First-principles data

formula	space group	case	functional	remark	result	observed
vacancy-ordered double perovskite Cs2SnBr6	-	-	r²SCAN+SOC	-	calculated band gap Eg 1.7 eV	-
Hf1 I1 N1	-	sheet, +2% biaxial strain in its plane	DFT (PBE)	-	electron affinity 4.2 eV	-
LiAg2Ge	Fm-3m	on the lattice of LiPd2Ge	DFT (PBEsol)	-	incompressibility 170 GPa	-
Al1 Bi2 Fe1 O6	Pmm2	-1% biaxial strain in the (001) plane	r²SCAN+rVV10	not the ground state; doubtful	harmonic average of the effective mass of holes over crystal directions 3.185 m_0	-
Bi2 Sc2 Se3 Te3	Cm	-	PBE+D3(BJ)	-	E_form -0.7 eV/atom	-
Mo2 Si4 Ti1 Zr1	Pmm2	-	LAK	-	density of electronic states g(E) within roughly 0.2 eV on either side of the Fermi level 0.436 states/eV per atom	-
Ga1 N2 Y1	P3m1	-	GW (G₀W₀@PBE)	-	calculated band gap Eg 1.3 eV	-
Rh6PbGe	P-6m2	-	SevenNet-l3i5 (machine-learned potential)	-	E_form -0.1 eV/atom	-
Ba1 Si2	R-3m	-	DFT-LDA	-	density of electronic states g(E) within roughly 0.2 eV on either side of the Fermi level 0.359 states/eV per atom	-
Cl1 Cu1 La1 N1	R3m	at 6 GPa	HSEsol	-	calculated smallest direct gap 3.383 eV	-
Sn5Ge7Si4	P3m1	-	PET-OMAD-S (machine-learned potential)	-	cell volume per atom 25 Å^3/atom	-
Mn1 S1	P6_3/mmc	-3.6% uniaxial strain along [0001]	HSEsol	-	largest local spin magnetic moment μ_spin 4.251 μB	unstrained Mn1 S1 (α, Fm-3m): ordered moment 5 μB (for Mn, low temperature, neutron diffraction)